* trigonal NaGaHfBr6 (P-31c): r2SCAN+rVV10 n-type DOS effective mass 2.1 m_e, CB effective density of states at 300 K 7.6e+19 cm⁻³, energy separation to the next conduction band 0.21 eV, hole eff. mass 0.62 m_e, effective hole mass for density of states calculations 0.59 m_e, effective density of states in the valence band at 300 K 1.1e+19 cm⁻³